HSE06 on r²SCAN geometries run on a-InGaZnO (In:Ga:Zn = 2:1:1), O atom (bonded to 3 In; 3.65 Å from the defect) at interstitial H (charge -1; as a hydroxyl; nearest metals Ga at 2.4 Å, Zn at 2.6 Å, Ga at 2.6 Å, Ga at 2.6 Å and In at 2.9 Å) (remark: such values missed their lab check; a learned potential made the glass; the structure isn't a minimum in HSE06; metals trap two of the electrons, and in HSE06 such forms are almost never as stable as charge +1; includes a lasting rearrangement of the glass) finished: quadrupole coupling C_Q of ¹⁷O = 5.14 MHz
r2SCAN run on a-InGaZnO4, O atom (bonded to 2 Ga and 1 Zn; 2.97 Å from the defect) at interstitial H (charge -1; as H on metal; nearest metals Zn at 1.7 Å, Zn at 1.8 Å, Ga at 3.0 Å, Ga at 3.0 Å and Zn at 3.2 Å) (remark: such values missed their lab check; a learned potential made the glass; usually not the lowest form at this charge) finished: quadrupole coupling C_Q of ¹⁷O = 6.24 MHz, field-gradient asymmetry η = 0.02
r²SCAN with semicore states run on amorphous In-Ga-Zn oxide (In:Ga:Zn = 1:3:2), O atom (bonded to 1 In and 2 Ga at 1.85 to 2.22 Å), defect-free, quenched sample 7 (remark: such values missed their lab check; a learned potential made the glass) finished: quadrupole coupling C_Q of ¹⁷O = 3.05 MHz
HSE06 on r²SCAN geometries run on a-Ga2O3, O atom (bonded to 3 Ga at 1.81 to 1.91 Å), quenched structure 1, no defects (remark: such values missed their lab check; a learned potential made the glass) finished: quadrupole coupling C_Q of ¹⁷O = 5.88 MHz
LAK on r²SCAN geometries run on a-InGaZnO (In:Ga:Zn = 5:1:3), O atom (bonded to 3 In and 1 Zn; 3.92 Å from the defect) at interstitial H (charge +1; as a hydroxyl; nearest metals Zn at 2.4 Å, In at 2.5 Å, In at 2.8 Å, In at 3.0 Å and In at 3.1 Å) (remark: such values missed their lab check; a learned potential made the glass) finished: quadrupole coupling C_Q of ¹⁷O = -2.46 MHz
LAK on r²SCAN geometries run on a-InGaZnO (In:Ga:Zn = 10:1:1), O atom (bonded to 4 In; 1.83 Å from the defect) at interstitial H (charge +1; as a hydroxyl; nearest metals In at 2.6 Å, In at 2.6 Å, In at 3.0 Å, In at 3.1 Å and In at 3.2 Å) (remark: such values missed their lab check; a learned potential made the glass; includes a lasting rearrangement of the glass) finished: quadrupole coupling C_Q of ¹⁷O = 1.84 MHz
LAK on r²SCAN geometries run on a-InGaZnO (In:Ga:Zn = 2:3:1), O atom (bonded to 1 In and 2 Ga; 2.56 Å from the defect) at interstitial H (charge +1; as a hydroxyl; nearest metals Ga at 2.4 Å, In at 2.6 Å, In at 2.9 Å, Zn at 3.0 Å and Ga at 3.1 Å) (remark: such values missed their lab check; a learned potential made the glass; includes a lasting rearrangement of the glass) finished: quadrupole coupling C_Q of ¹⁷O = 4.89 MHz
HSE06 on r²SCAN geometries run on a-InGaZnO (In:Ga:Zn = 3:1:2), O atom (bonded to 3 In; 3.97 Å from the defect) at interstitial H (charge -1; as H on metal; nearest metals In at 1.8 Å, In at 2.0 Å, In at 2.8 Å, In at 3.0 Å and In at 3.4 Å) (remark: such values missed their lab check; a learned potential made the glass; usually not the lowest form at this charge; includes a lasting rearrangement of the glass) finished: quadrupole coupling C_Q of ¹⁷O = 6.09 MHz
HSE06 on r²SCAN geometries run on a-InGaZnO (In:Ga:Zn = 4:2:3), O atom (bonded to 1 In, 1 Ga and 1 Zn; to 2 In, 1 Ga and 1 Zn without the defect; 2.70 Å from the defect) at an O vacancy holding one H (charge -1; as H on metal; the missing O was bonded to 2 In and 2 Zn; nearest metals In at 2.1 Å, Zn at 2.2 Å, Zn at 2.3 Å, In at 2.4 Å and In at 2.8 Å) (remark: such values missed their lab check; a learned potential made the glass; it may ionize in a larger cell; metals trap two of the electrons, and in HSE06 such forms are almost never as stable as charge +1) finished: quadrupole coupling C_Q of ¹⁷O = 5.27 MHz
r2SCAN run on amorphous In-Ga-Zn oxide (In:Ga:Zn = 5:1:6), O atom (bonded to 1 In and 3 Zn; 3.12 Å from the defect) at an O vacancy holding one H (charge +1; as H on metal; the missing O was bonded to 1 In, 1 Ga and 2 Zn; nearest metals Zn at 1.9 Å, In at 2.0 Å, Ga at 2.9 Å, Zn at 3.5 Å and Zn at 3.6 Å) (remark: such values missed their lab check; a learned potential made the glass; includes a lasting rearrangement of the glass) finished: quadrupole coupling C_Q of ¹⁷O = -1.23 MHz, field-gradient asymmetry η = 0.25
r2SCAN run on a-In-Ga-O (cation ratio In:Ga = 1:1), O atom (bonded to 2 In and 1 Ga at 1.95 to 2.16 Å), quenched structure 4, no defects (remark: such values missed their lab check; a learned potential made the glass) finished: quadrupole coupling C_Q of ¹⁷O = 4.79 MHz, field-gradient asymmetry η = 0.30
r2SCAN run on a-InGaZnO (In:Ga:Zn = 1:1:2), O atom (bonded to 2 Ga and 1 Zn; 3.72 Å from the defect) (the higher in coupling of 2 such) at interstitial H (charge +1; as a hydroxyl; nearest metals Zn at 2.4 Å, Zn at 2.6 Å, Zn at 2.9 Å, In at 2.9 Å and In at 3.4 Å) (remark: such values missed their lab check; a learned potential made the glass) finished: quadrupole coupling C_Q of ¹⁷O = 5.90 MHz, field-gradient asymmetry η = 0.17
LAK on r²SCAN geometries run on a-In-Ga-O (cation ratio In:Ga = 3:1), O atom (neighbours In at 2.08 Å (which has 4 O), In at 2.09 Å (5 O), In at 2.63 Å (6 O); 3.28 Å from the defect) at an O vacancy (charge 0; the missing O was bonded to 3 In and 1 Ga; nearest metals In at 1.9 Å, In at 2.2 Å, In at 2.5 Å, Ga at 3.1 Å and Ga at 3.5 Å) (remark: such values missed their lab check; a learned potential made the glass; it may ionize in a larger cell; includes a lasting rearrangement of the glass) finished: quadrupole coupling C_Q of ¹⁷O = 3.97 MHz, field-gradient asymmetry η = 0.46